We ran RPBE ΔSCF on r²SCAN+rVV10 geometries on a surface Ru atom (bonded to 6 Al and 4 Ru, and to Al of the adsorbate; level with the adsorbate-free surface's top heavy atom) beside reacted AlMeCl2 (split into CH3AlCl (on Ru) and Cl (on Al and Ru)) on bare RuAl(110) surface (θ = 1.00 nm⁻²) (remark: its lab check passed, but had no case like this; other products may be lower) and found that its core-level Ru 3d5/2 binding-energy shift (relative to the substrate's own line) is 0.00 eV.